Simulation summary

the aqueous equilibrium [Co(NH3)(H2O)5]³⁺ + NH3 ⇌ [Co(NH3)2(H2O)4]³⁺ + H2O by DLPNO-CCSD(T)/CBS//B3LYP-D4 plus ωB97M-V/SMD solvation with no outer waters (remark: the same calculation in ωB97M-V/SMD missed its lab check; the method's mean absolute error on like measurements is 9.5 log units) -> decadic logarithm of the complexation constant at 25 °C 12.1
complexation equilibrium [Zn(HO₂)(H₂O)₅]⁺ + HO₂⁻ ⇄ [Zn(HO₂)₂(H₂O)₃] + 2 H₂O in water, ligand, in any protonation state: peroxide by PBE0-D3(BJ)/SMD//B3LYP-D4 with 12 explicit outer waters (remark: the same calculation in ωB97M-V/SMD missed its lab check; the method's mean absolute error on like measurements is 2.2 log units) -> decadic logarithm of the complexation constant at 25 °C 2.7